{"compound": "AlCdSbTe(11-20) surface", "space_group": "R3m", "system": "against: CdTe", "method": "r2SCAN+rVV10", "semilocal IP [eV]": 5.19, "depth of the conduction band minimum below the vacuum level in semilocal DFT [eV]": 3.69}
{"compound": "LiZr4N5", "space_group": "I4/m", "method": "DFT (r2SCAN)", "average volume per atom [Å³ per atom]": 12}